r2SCAN gives tetragonal Cs2SrCdAs2 in P-4m2, no. 115 a stiffness matrix element C44 of 7.62 GPa, a polycrystalline Poisson's ratio ν (Hill average) of 0.280, a longitudinal wave speed cL in a polycrystal of 2.809 km s⁻¹, a transverse sound velocity vt of the polycrystalline aggregate of 1.553 km s⁻¹ and an elastic-constant Debye temperature TD of 155.9 K.
PBEsol predicts that the (100) tetragonal Y5AuSe4 surface in I4/m, no. 87 (film thickness 4.5 Å) (remark: doubtful) has an electronic DOS in a window of about ±0.2 eV centered on the Fermi energy of 0.662 states/eV per atom.
PBEsol+DMFT predicts that a neutral native S interstitial in hexagonal VMo2TaS8 in P-6m2, no. 187 (calculated in a cell of 36 atoms) (remark: doubtful: the cells may differ in a second way, such as a distortion that only some of them made, so their differences needn't come from the stated change) has a largest screened d-shell local moment in the paramagnetic phase of 0.539 μ_B and a largest instantaneous d-shell magnetic moment of 1.843 μ_B.
r2SCAN+rVV10 gives the (10-10) hexagonal ZrNi3Ge2 surface in P6_3/mmc, no. 194 (film thickness 3.4 Å) an electronic DOS in a window of about ±0.2 eV centered on the Fermi energy of 0.791 states/eV per atom.
HSE06 gives tetragonal Pd2ZnIn2 in P4/mbm, no. 127 an electronic DOS in a window of about ±0.2 eV centered on the Fermi energy of 0.202 states/eV per atom.
MACE-MPA-0 (machine-learned potential) gives Ir3Cu2 in R-3m (remark: without LO-TO splitting) a highest Γ-point phonon frequency of 226 cm-1.
PBEsol gives a neutral Se vacancy (4-fold site) in In2Se5 in I4/m (28-atom cell) (remark: doubtful: the moment doesn't fit the electron count, so bands are partly filled on this k-mesh) a theoretical widest DOS gap near the Fermi level EF of 1.006 eV and a theoretical gap between the highest occupied and lowest unoccupied levels of 0.000 eV.
HSEsol predicts that the (010) monoclinic K2CdSbH surface in P2_1/m, no. 11 (film thickness 4.8 Å) has an ionization potential of 3.3 eV.